First-principles data

4H-SiC (space group P6$_3$mc), pair made of a Si vacancy and vanadium replacing Si, in its lowest form at each charge by DFT-HSE06 (remark: the spin is unsure; not checked against measurements) → thermodynamic transition level ε(-1/-2) relative to the valence band maximum at a hydrostatic volumetric strain of -1.5% 2.398 eV, thermodynamic transition level ε(-1/-2) relative to the valence band maximum at a hydrostatic volumetric strain of +1.5% 2.392 eV, thermodynamic transition level ε(-1/-2) relative to the valence band maximum under -2% biaxial strain in the (001) plane 2.491 eV, thermodynamic transition level ε(-1/-2) relative to the valence band maximum under +2% biaxial strain in the (001) plane 2.142 eV, CTL (-1/-2) from the valence band edge at -1% strain, [100] uniaxial loading, most favourable orientation 2.348 eV, CTL (-1/-2) from the valence band edge at +1% strain, [100] uniaxial loading, most favourable orientation 2.336 eV
sapphire (Al$_2$O$_3$), pair made of Mg replacing Al and C replacing Al, in its lowest form at each charge by DFT-HSE06 (remark: the supercell may bias an open shell's anisotropy; not checked against measurements) → thermodynamic transition level ε(0/-1) relative to the valence band maximum at a hydrostatic volumetric strain of -1.5% 5.153 eV, thermodynamic transition level ε(0/-1) relative to the valence band maximum at a hydrostatic volumetric strain of +1.5% 5.234 eV, thermodynamic transition level ε(0/-1) relative to the valence band maximum under -2% biaxial strain in the (001) plane 4.979 eV, thermodynamic transition level ε(0/-1) relative to the valence band maximum under +2% biaxial strain in the (001) plane 5.200 eV, CTL (0/-1) from the valence band edge at -1% strain, [100] uniaxial loading, most favourable orientation 5.147 eV, CTL (0/-1) from the valence band edge at +1% strain, [100] uniaxial loading, most favourable orientation 5.198 eV
wurtzite BeO (space group P6$_3$mc), pair made of a Be vacancy and Li replacing Be, in its lowest form at each charge by DFT-HSE06 (remark: not checked against measurements) → thermodynamic transition level ε(0/-1) relative to the valence band maximum at a hydrostatic volumetric strain of -1.5% 1.612 eV, thermodynamic transition level ε(0/-1) relative to the valence band maximum at a hydrostatic volumetric strain of +1.5% 1.574 eV, thermodynamic transition level ε(0/-1) relative to the valence band maximum under -2% biaxial strain in the (001) plane 1.690 eV, thermodynamic transition level ε(0/-1) relative to the valence band maximum under +2% biaxial strain in the (001) plane 1.401 eV, CTL (0/-1) from the valence band edge at -1% strain, [100] uniaxial loading, most favourable orientation 1.606 eV, CTL (0/-1) from the valence band edge at +1% strain, [100] uniaxial loading, most favourable orientation 1.530 eV
wurtzite ZnO (space group P63mc), Ag on Zn's site next to Li on Zn's site, in its lowest form at each charge by DFT-HSE06 (remark: the pair may not be bound; not checked against measurements) → thermodynamic transition level ε(-1/-2) relative to the valence band maximum at a hydrostatic volumetric strain of -1.5% 1.785 eV, thermodynamic transition level ε(-1/-2) relative to the valence band maximum at a hydrostatic volumetric strain of +1.5% 1.747 eV, thermodynamic transition level ε(-1/-2) relative to the valence band maximum under -2% biaxial strain in the (001) plane 1.805 eV, CTL (-1/-2) from the valence band edge at -1% strain, [100] uniaxial loading, most favourable orientation 1.755 eV, CTL (-1/-2) from the valence band edge at +1% strain, [100] uniaxial loading, most favourable orientation 1.745 eV